La2O3 in C2/m, N substituting for O (4-fold site), under -2.4% of biaxial strain in the (10-10) plane, 1 in 24; WC; cell spin magnetic moment 1 μ_B; maximum local spin moment 0.672 μ_B
NiAs-type iron telluride(11-20) surface, 8.0 Å thin film; LDA; magnetization M 0.70 Bohr magnetons per atom
Zn4TeSe2S in P-42m, #111, point defect S_Se[0], 32 atoms/cell; PBEsol; average displacement of first-nearest-neighbor atoms away from the defect site -0.093 Å; maximum change in position of a host atom 0.093 Å
theta-Al2O3 in C2/m, (100) surface, 11.6 Å film; PBE0@PBE; electron affinity (EA) 1.88 eV [observed: Al2O3 (phase not stated): electron affinity 1.35 eV]
CoIrNi6Ge4Si4 in Pm; PET-OMat-S (machine-learned potential); enthalpy of formation -0.40 eV/atom
GaAlBi2 in P3m1, (11-20) surface, 8.9 Å film; RPBE (remark: doubtful: it includes the strain energy of another functional's geometry); surface formation energy 0.19 J/m²
MoSi3C4 in P3m1, #156, point defect B_C (site 4 of 4), 1 out of 16; MACE-MPA-0 (machine-learned potential); substitution energy 1.99 eV
Ti5TlSe8 in C2/m, #12, point defect V_Ti[0] (site 2 of 3), 28 atoms/cell; PBE; average displacement of first-nearest-neighbor atoms away from the defect site -0.045 Å; maximum change in position of a host atom 0.724 Å
SiS2O6 in P2_1/c, #14; HSE06@PBE; theoretical band gap E_g 7.11 eV
AlGa2SbAs2(100) surface in I-4m2, #119, 8.2 Å thin film; HSE06@PBE; electron affinity (EA) 3.71 eV
diamond cubic silicon(111) surface, 9.5-Å-thick slab passivated with hydrogen; HSE06; ionization potential 5.23 eV
hexagonal tungsten disilicide; r2SCAN; theoretical energy gap between occupied and unoccupied states 0.129 eV
In in I4/mmm, Cd substituting for In, 1 in 27; PBEsol; substitution energy 0.14 eV
BaZnPF in P4/nmm, (100) surface, 6.3 Å film; PBE; ionization potential 3.71 eV
NbPbS2 in P63/mmc; PBE (remark: doubtful); density of states within about 0.4 eV of the Fermi energy 0.342 states/eV per atom
Y3In3Ga2N8 in Cm; LDA; mass density 7.307 g cm⁻³; average nearest-neighbor distance 2.226 Å; lattice constant a 21.11 Å; length of lattice vector b 3.253 Å; cell parameter along the c axis 5.741 Å; angle β between the conventional lattice vectors a and c 96.09 deg